[r2SCAN] Gd2W2O9 (P-1): electron effective mass = 5.00 m_e
[r²SCAN+rVV10] Na1 Nb1 Rb2 Te4 (I-42m): electron effective mass = 0.85 m_e
[r2SCAN] O14 Pt1 Si2 Sr8 (C2): electron effective mass = 3.90 m_e
[r2SCAN] Li4 O7 P2 (P-1): electron effective mass = 0.62 m_e
[r²SCAN+rVV10] Ag1 Na1 Np1 Se3 (Cmcm): electron effective mass = 3.10 m_e
[r²SCAN+rVV10] Pm1 Rb2 Sm1 Te4 (P2/m): electron effective mass = 0.50 m_e
[r2SCAN] Ga2 O9 Se3 (P6_3/m): electron effective mass = 0.63 m_e
[r2SCAN] Be1 F5 In1 (C2/c): electron effective mass = 0.67 m_e
[r²SCAN+U] Mg1 Ni1 O9 P2 Sn1 (Pnma): electron effective mass = 0.52 m_e
[r²SCAN+rVV10] Cl2 Cs1 Li1 (P4/nmm): electron effective mass = 0.44 m_e
[r2SCAN] Li1 Na1 O3 Pt1 (P2_1/m): electron effective mass = 1.90 m_e
[r²SCAN+rVV10] Cu2InGaTe4 (I-42m): electron effective mass = 0.17 m_e
[r2SCAN] F6 K4 O2 (P-1): electron effective mass = 18.00 m_e
[r²SCAN+rVV10] F3 O1 V1 (Pca2_1): electron effective mass = 12.00 m_e
[r²SCAN+U] Ba2 F6 Ni1 (I4/mmm): electron effective mass = 6.20 m_e
[r2SCAN] O8 P2 Tl3 Y1 (P-3m1): electron effective mass = 0.67 m_e